Computed values

Task: estimate the r2SCAN+rVV10 result for the reaction RuCpEt(CO)2 → C9H9O2Ru* + H* (by C-H scission; RuCpEt(CO)2 = dicarbonyl(cyclopentadienyl)(ethyl)ruthenium) on bare Mo(110) (1.12 nm² cell).
Answer: C-H distance at the transition state (a bond that the reaction breaks) 1.38 Å, lower bound on the transition state's imaginary frequency 603 cm-1 and zero-point correction to the transition-state energy (relative to the separated reactants) -0.28 eV

Q: What does r2SCAN+rVV10 give for the reaction aniline → C6H6N* + H* (by C-H scission) on bare Cu(110) (1.08 nm² cell)?
A: The C-H distance at the transition state (a bond that the reaction breaks) is 1.74 Å and the lower bound on the transition state's imaginary frequency is 1064 cm-1.

Task: estimate the r2SCAN+rVV10 result for the reaction NiCp2 → C10H9Ni* + H* (by C-H scission; NiCp2 = bis(cyclopentadienyl)nickel) on bare Ru(0001) surface (1.01 nm² cell) (remark: crowded by its periodic images).
Answer: C-H distance at the transition state (a bond that the reaction breaks) 1.55 Å, lower bound on the transition state's imaginary frequency 841 cm-1 and zero-point correction to the transition-state energy (relative to the separated reactants) -0.29 eV

Task: estimate the r2SCAN+rVV10 result for the reaction imidazole → C3H3N2* + H* (by C-H scission, on the surface's metal atoms) on bare TiN(100) (1.16 nm² cell) (remark: its electronic state is in doubt).
Answer: C-H distance at the transition state (a bond that the reaction breaks) 1.57 Å, lower bound on the transition state's imaginary frequency 707 cm-1 and zero-point correction to the transition-state energy (relative to the separated reactants) -0.16 eV

Task: estimate the r2SCAN+rVV10 result for the reaction BuPO3H2 → C4H10O3P* + H* (by C-H scission; BuPO3H2 = butylphosphonic acid) on bare W(110) surface (1.13 nm² cell).
Answer: C-H distance at the transition state (a bond that the reaction breaks) 1.37 Å and lower bound on the transition state's imaginary frequency 904 cm-1